DFT results

- WCo5 (Cmmm): BLYP net magnetic moment μ 0.61 μ_B/atom
- Mg2BeZn2Te5 (No. 119), -2.4% strain applied along the [110] axis: HSE06 (remark: doubtful: the cell may not be fully relaxed) strain averaged over the two transverse directions 0.712 %
- WHf2SSe5 (No. 8): optB88-vdW average DOS within approximately ±0.2 eV of the Fermi level 0.493 states/eV per atom
- K2PdF3Cl (Amm2): r2SCAN (remark: doubtful) harmonic mean of the directional hole effective masses 1.712 m_e
- AsCl5 (C2/m), at 1 GPa: LDA conduction-band effective mass 0.53 m_e
- 3R-Lu2CCl2, at 2 GPa: TASK (remark: doubtful) harmonic mean of the directional hole effective masses 1.046 m_e
- NpFe2Si2 (No. 139), +4.5% isotropic strain within the (001) plane: LDA (VWN) average DOS within approximately ±0.2 eV of the Fermi level 2.369 states/eV per atom, spin polarisation near the Fermi level 73.11 %, highest spin moment of any atom 3.127 μB
- Ag5SbO4S (No. 129): revTPSS average DOS within approximately ±0.4 eV of the Fermi level 0.140 states/eV per atom
- PbGeS2 (No. 123): PET-OMat-S (machine-learned potential) E_f -0.30 eV/atom
- SrFe2Se6 (No. 162): r2SCAN net magnetic moment μ 0.68 μ_B/atom
- Au2Ag2SnBi (No. 63): r2SCAN cell volume per atom 21.3 A^3/atom
- Ta2MoCo9 (No. 160): PBEsol cell volume per atom 11.4 A^3/atom
- Mn4Co2GaSi (P-4m2): PET-OMat-S (machine-learned potential) G_VRH 104.0 GPa, Young's modulus E in the Hill approximation 262.7 GPa, elastic constant C11 345.0 GPa, elastic constant C12 72.27 GPa, elastic constant C13 140.1 GPa, elastic constant C33 271.5 GPa
- BaCaAl2O5 (No. 8): r2SCAN reflectivity R(λ = 589 nm) 9.867 %, n at 589 nm 1.916, extinction coefficient at 589 nm 0.000, n at 193 nm 2.257, extinction coefficient at 193 nm 0.217
- Ca2TaSnO6 (R3): MS-PBEl (remark: doubtful: it includes the strain energy of another functional's geometry) E_f -2.47 eV/atom
- Mn2AgAl3 (P4/mmm), -4.5% uniaxial strain along [001]: PBEsol+DMFT largest lasting magnetic moment of any d shell in the paramagnetic regime 1.939 μB, maximum instantaneous local moment of a d shell 2.555 μB
- CoPd2Ni3GeSi5 (No. 25): PBEsol cell volume per atom 12.4 A^3/atom
- lead(II,IV) oxide (No. 55), +0.5% isotropic strain within the (001) plane: r²SCAN+rVV10 calculated VBM–CBM gap 1.28 eV [observed: unstrained Pb3O4 (red lead, P42/mbc): band gap 2.25 eV]
- orthorhombic cesium lead tribromide, +2% strain along the [001] axis, no transverse cell relaxation: HSE06 calculated smallest valence-to-conduction band gap at the same k-point 3.895 eV
- Ta2W3C2N3 (No. 38), -4.5% isotropic strain within the (010) plane: r2SCAN (remark: doubtful) energy difference ΔE with respect to the unstrained lattice 130.2 meV atom⁻¹
- SnMoSe4 (No. 10): rev-vdW-DF2 E_f -0.33 eV/atom
- Ir5Ni3 (No. 65): SevenNet-0 (machine-learned potential) lowest ω_opt(Γ) (< 0 if imaginary) 52.14 cm⁻¹
- zircon-type ytterbium orthovanadate: PBEsol (remark: 4f levels left out) G_VRH 58.16 GPa, Young's modulus E in the Hill approximation 154.9 GPa, elastic constant C11 277.9 GPa, elastic constant C12 60.91 GPa, elastic constant C13 95.58 GPa
- CuIn2Bi (R3m), at 6 GPa: MACE-MPA-0 (machine-learned potential) cell volume per atom 23.0 A^3/atom
- FeTi2Ga2 (No. 127), -1.5% isotropic strain within the (001) plane: PBEsol net magnetic moment μ 0.17 μ_B/atom
- InSe (C2/m), -0.5% biaxial strain in the (100) plane: r²SCANh (remark: doubtful: the k-points may have missed a band edge, or a crossing of bands) calculated smallest valence-to-conduction band gap at the same k-point 2.234 eV [observed: unstrained InSe (hexagonal layered): smallest direct gap 1.4 eV]
- Pt2Pd3Si4 (No. 156): r²SCAN+D3(BJ)-ATM+SOC average DOS within approximately ±0.2 eV of the Fermi level 0.382 states/eV per atom
- Zr8Ir5RhFe2 (No. 8): PET-OMat-S (machine-learned potential) lowest ω_opt(Γ) (< 0 if imaginary) 49.74 cm⁻¹
- Ag2InGaS4 (P-3m1): SevenNet-0 (machine-learned potential) G_VRH 12.25 GPa, Young's modulus E in the Hill approximation 34.36 GPa, elastic constant C11 71.39 GPa, elastic constant C12 36.96 GPa, elastic constant C13 41.45 GPa, elastic constant C33 202.0 GPa
- Cd3HgZn4Se8 (No. 160), at 1.5 GPa: SevenNet-0 (machine-learned potential) cell volume per atom 26.0 A^3/atom
- C14H18Br2At2N2 (No. 2): HSE06 (remark: doubtful) harmonic mean of the directional hole effective masses 3.442 m_e
- In7P3As3Sb (No. 44): HSE06 calculated VBM–CBM gap 0.52 eV